Simulation summary

e + ReO(NH2) → O + Re(NH2)+ + 2e (dissociative ionization, gas phase) by ωB97M-V//ωB97X-D3(BJ) (remark: not checked against measurements) → thermochemical threshold energy at 0 K 13.95 eV
Nb⁺ production in the gas phase through e⁻ + NbS → Nb⁺ + S + 2e⁻ by PBE0-D3(BJ)//ωB97X-D3(BJ) (remark: not checked against measurements; an atom's spin-orbit lowering may be too small) → thermochemical threshold energy at 0 K 12.15 eV
gas-phase DI process e⁻ + In(OH)3 → 2e⁻ + In(OH)2⁺ + OH by r2SCAN-D4//ωB97X-D3(BJ) (remark: not checked against measurements) → thermochemical threshold energy at 0 K 11.12 eV
gas-phase dissociative electron attachment e⁻ + AsCl2(NEtMe) → AsCl(NEtMe) + Cl⁻ by B2GP-PLYP-D3(BJ)//ωB97X-D3(BJ) (remark: not checked against measurements) → thermochemical threshold energy at 0 K -0.21 eV
gas-phase ion-pair formation e⁻ + TMCTS → C4H15O4Si4⁺ (SMILES C[Si]1O[SiH](C)O[SiH](C)O[SiH](C)O1) + H⁻ + e⁻, parent molecule: 2,4,6,8-tetramethylcyclotetrasiloxane by PBE0-D3(BJ)//ωB97X-D3(BJ) (remark: not checked against measurements) → thermochemical threshold energy at 0 K 9.07 eV
gas-phase ion-pair formation e⁻ + IrMeF2 → IrMeF⁺ (rearranged) + F⁻ + e⁻ by r2SCAN-D4//ωB97X-D3(BJ) (remark: not checked against measurements) → thermochemical threshold energy at 0 K 9.83 eV
gas-phase dissociative ionization e⁻ + GeMe(CF3) → Ge(CF3) + CH3⁺ + 2 e⁻ by B2GP-PLYP-D3(BJ)//ωB97X-D3(BJ) (remark: not checked against measurements) → thermochemical threshold energy at 0 K 12.56 eV
electron-attachment-induced cleavage of vapor-phase CHF2CHF2 into neutral CHF2CF2 and the atomic hydrogen anion, parent molecule: 1,1,2,2-tetrafluoroethane by B2GP-PLYP-D3(BJ)//ωB97X-D3(BJ) (remark: not checked against measurements) → thermochemical threshold energy at 0 K 3.79 eV
gas-phase dissociative ionization e⁻ + EtCOMe → CH3CH2C(O)CH2⁺ (rearranged) + H + 2 e⁻, parent molecule: 2-butanone by PBE0-D3(BJ)//ωB97X-D3(BJ) → thermochemical threshold energy at 0 K 10.69 eV
electron-attachment-induced fragmentation of vapor-phase GeCl3Br into GeCl2Br⁻ and neutral Cl by r2SCAN-D4//ωB97X-D3(BJ) (remark: not checked against measurements) → thermochemical threshold energy at 0 K -0.08 eV
electron-impact ion-pair formation from gas-phase Al(NCO)3 yielding Al(NCO)2⁺ and NCO⁻ by r2SCAN-D4//ωB97X-D3(BJ) (remark: not checked against measurements) → thermochemical threshold energy at 0 K 9.51 eV
electron-attachment-induced fragmentation of vapor-phase WI2 into WI⁻ and neutral I by PBE0-D3(BJ)//ωB97X-D3(BJ) (remark: not checked against measurements; includes a large, rough spin-orbit shift; a ground state's spin is unsure) → thermochemical threshold energy at 0 K 1.73 eV
the gas-phase ion-pair formation e⁻ + WCl2 → WCl⁺ + Cl⁻ + e⁻ by ωB97M-V//ωB97X-D3(BJ) (remark: not checked against measurements; a ground state's spin is unsure) → thermochemical threshold energy at 0 K 8.88 eV
gas-phase dissociative ionization e⁻ + GeH3(OMe) → GeH2(OMe)⁺ + H + 2 e⁻ by CCSD(T)//ωB97X-D3(BJ) (remark: not checked against measurements) → thermochemical threshold energy at 0 K 10.79 eV
gas-phase ion-pair formation e⁻ + GeH2(NCMe) → GeH(NCMe)⁺ + H⁻ + e⁻, NCMe: acetonitrile by PBE0-D3(BJ)//ωB97X-D3(BJ) (remark: not checked against measurements) → thermochemical threshold energy at 0 K 8.38 eV
e + TeH(SiH3) → H + Te(SiH3)+ + 2e (dissociative ionization, gas phase) by PBE0-D3(BJ)//ωB97X-D3(BJ) (remark: not checked against measurements) → thermochemical threshold energy at 0 K 11.17 eV
gas-phase dissociative ionization e⁻ + Ir(dmae) → Ir⁺ + dmae + 2 e⁻, dmae: 2-dimethylaminoethoxo by ωB97M-V//ωB97X-D3(BJ) (remark: not checked against measurements; a ground state's spin is unsure) → thermochemical threshold energy at 0 K 12.21 eV
e + GaClI2 → I + GaClI+ + 2e (dissociative ionization, gas phase) by ωB97M-V//ωB97X-D3(BJ) (remark: not checked against measurements) → thermochemical threshold energy at 0 K 10.47 eV
the gas-phase dissociative electron attachment e⁻ + SnH2(NMe2) → SnH2⁻ + NMe2 by B2GP-PLYP-D3(BJ)//ωB97X-D3(BJ) (remark: not checked against measurements) → thermochemical threshold energy at 0 K 0.52 eV
gas-phase dissociative electron attachment e⁻ + GeF4(NMe3) → GeF3(NMe3)⁻ (as loosely held pieces) + F by B2GP-PLYP-D3(BJ)//ωB97X-D3(BJ) (remark: not checked against measurements) → thermochemical threshold energy at 0 K 2.30 eV
gas-phase dissociative electron attachment e⁻ + TiCl4(PMe3) → TiCl4⁻ + PMe3 by B2GP-PLYP-D3(BJ)//ωB97X-D3(BJ) (remark: not checked against measurements) → thermochemical threshold energy at 0 K -1.68 eV
e + HfHCl2 → H + HfCl2+ + 2e (dissociative ionization, gas phase) by B2GP-PLYP-D3(BJ)//ωB97X-D3(BJ) (remark: not checked against measurements) → thermochemical threshold energy at 0 K 10.44 eV
capture of a free electron by vapor-phase In(SiCl3)Cl2 with dissociation to InCl2⁻ + SiCl3 by r2SCAN-D4//ωB97X-D3(BJ) (remark: not checked against measurements) → thermochemical threshold energy at 0 K -0.92 eV
gas-phase reaction e + ZrCl(NH2) → NH2⁺ + ZrCl + 2e by ωB97M-V//ωB97X-D3(BJ) (remark: not checked against measurements; a ground state's spin is unsure) → thermochemical threshold energy at 0 K 15.56 eV